formula & case & functional & remark & C_Q(¹⁷O) [MHz] & quadrupolar asymmetry parameter η$_{Q}$ \\
\hline
InGaZnO$_{4}$ in the amorphous phase & O atom (bonded to 3 Ga; 3.98 Å from the defect) at an O vacancy (charge 0; the missing O was bonded to 2 Ga and 1 Zn; nearest metals Ga at 1.6 Å, Zn at 1.6 Å, Ga at 1.7 Å, Zn at 3.1 Å and In at 3.3 Å) & DFT (r2SCAN) & such values missed their lab check; a learned potential made the glass & 5.63 & 0.47 \\